First-principles data

Crystal & Symmetry & System & Functional & Remark & Result \\
\hline
HgBeTe2 & I-42d & - & HSE & - & calculated Eg 1.91 eV \\
Sc₃IrSi₃ & C2/m & - & r²SCAN & - & E_form -1.00 eV per atom \\
ordered Sn₀.₂₅Ge₀.₅Si₀.₂₅ & I4̄2d & - & AMSET without the carriers' screening of phonons (r2SCAN's bands fitted to HSE06's, with spin-orbit coupling) & - & AMSET thermopower at n = 10¹⁹ cm⁻³ and T = 600 K -387 uV/K; polar optical phonon scattering rate of electrons in the pure crystal at 600 K 4.0 per ps \\
natisite-type Na₂TiGeO₅ & - & - & perturbation theory (r2SCAN) & - & AMSET input high-frequency relative permittivity 3.2 \\
Rb12Au6O & R-3 & (11-23) surface & r2SCAN+rVV10 & perhaps lowered by a distortion & surface energy per unit area 0.21 J/m² \\
MgHfN₂ & I4₁/amd & - & AMSET without the carriers' screening of phonons (r2SCAN's bands fitted to HSE06's, with spin-orbit coupling) & - & relative contribution of polar optical phonons to hole scattering in the pure crystal at 600 K 98 %; best-to-worst-axis S²σ ratio at 600 K from AMSET, at the hole concentration that maximises the best-axis S²σ 1.3; AMSET best-axis power factor S²σ at optimal hole doping at 600 K 8.3 μW/(cm K²); σ (p = 10¹⁹ cm⁻³, 600 K, AMSET) 34 S/cm; AMSET carrier mobility at a p-type doping level of 10¹⁹ cm⁻³ and T = 600 K 21 cm²/(V s) \\
CaF2-type PtGa₂ & - & - & r²SCAN & - & crystal density 10.63 g cm⁻³; E_hull (compound itself excluded from the hull) -44 meV atom⁻¹; cohesive energy Ec 4.42 eV per atom; DOS at EF 0.36 per eV per atom \\
Bi6Zn2Ru8O27 & C2 & - & r²SCAN & - & modulus of elasticity in shear 75 GPa; E 190 GPa \\
Sc₄GeTe₄ & I4/m & - & r²SCAN & - & V/N 27.3 Å3/atom \\
Na₅Pd₂Tl₅(112̄0) surface & R3̄m & - & r²SCAN & - & work function φ 3.24 eV \\
kotulskite (PdTe) & - & - & r²SCAN & - & signed spin polarisation of the current (majority +, minority −) 0.00 %; minimum plasma energy ħω_p over all directions 5.01 eV; maximum plasma frequency over all directions 6.47 eV; electron mean free path–resistivity product λρ_0 11.4 10⁻¹⁶ Ω m²; ρλ along the best axis 8.1 10⁻¹⁶ Ω m²; worst-axis ρλ product 14.4 10⁻¹⁶ Ω m² \\
MgZnS2 & P-4m2 & donors: 5, acceptors: 5, bias: 0.3, share: 32 & HSE06's form (at 32% exact exchange) with spin-orbit coupling & - & calculated offset of the lowest direct gap above the band gap 0.00 eV; DOS effective mass of electrons in the n region 0.25 m_0 \\
Gd3ScO6 & R-3 & - & r²SCAN & - & max. atomic moment 6.84 Bohr magnetons; net magnetization 0.00 T; energy of the lowest non-ferromagnetic order relative to the ferromagnetic state -4 meV per magnetic atom \\
KNiSbO₄ & Cm & - & r2SCAN+U & - & magnetization M 0.00 μ_B/atom \\
V2RuC & P63/mmc & - & r2SCAN with the coupling to phonons & - & r2SCAN Sommerfeld coefficient 11.49 mJ/(mol K²) \\
Cd₂GeSiP₄ & I4̄ & - & r²SCAN & - & modulus of elasticity in shear 41 GPa; E 104 GPa \\
perfluoropentacene (C22F14) & P21/c & - & r2SCAN+D4 & - & E_form -0.67 eV per atom \\
Ca3Ga3N5 & P-1 & - & a photodiode's simulation (drift-diffusion, with HSE06's gap and AMSET on r2SCAN's bands) & for evenly absorbed light, since the calculation absorbs none & photodiode 3 dB bandwidth 12.07 GHz; saturation current density J_sat 5570.8 A/cm² \\
SiTe₂ & R3̄m & - & r2SCAN, with independent particles & - & imaginary part of the film's refractive index at 365 nm 1.76; film RI at 365 nm 3.68 \\
MgZn2S3 & Cmc21 & - & fully quasi-harmonic phonons in HSE06 (with r2SCAN's k-mesh correction) & - & average linear thermal expansion coefficient at 300 K (HSE06, full QHA) 6.7 ppm/°C \\
Na₈BeAl₄Si₇O₂₄Cl₂ & P4̄ & - & r²SCAN & - & bulk elastic modulus 26 GPa \\
La₂InTe(212) surface & P4/mmm & - & r2SCAN+rVV10 & - & work function φ 3.22 eV \\
TbZrPt₆ & Fm3̄m & - & r²SCAN & - & V/N 16.7 Å3/atom \\
BaAuSi & P2₁3 & - & r²SCAN & - & modulus of elasticity in shear 26 GPa; E 68 GPa \\